Simulation summary

1. copper (Fm-3m), substitutional Au (Cu site) at the 1/2⟨110⟩ dislocation of edge character, slip vector 1/2⟨110⟩ on (111), line sense along ⟨112⟩, one defect per 8.7 Å of dislocation length: GGA-PBEsol distance between Au and its closest neighboring atom in the bulk 2.58 Å, Löwdin atomic charge on Au (bulk) 0.14 e
2. elemental silicon (Fd-3m), Au substituting for Si at the interstitial-type Frank partial, Burgers vector 1/3⟨111⟩, line along ⟨110⟩, fault plane (111), core structure: 5/7 ring, with every atom fourfold, one defect per 15.4 Å of line: r²SCAN shortest interatomic distance to Au at the core in charge state -1 2.43 Å, net atomic charge of Au at the dislocation core from Löwdin population analysis, charge state -1 0.63 e, distance of the lowest-energy site from the dislocation core centre, charge state -1 2.3 Å, ΔV/V (Voronoi) of its most favorable site in the clean core (q = -1) 5.0 %
3. iridium (Fm-3m), gold replacing iridium at the 60-degree (1/2)⟨110⟩ dislocation, slip vector 1/2⟨110⟩ on (111), line sense along ⟨110⟩, one defect per 8.1 Å of dislocation length: GGA-PBEsol distance between Au and its closest neighboring atom in the bulk 2.74 Å, Löwdin atomic charge on Au (bulk) 0.54 e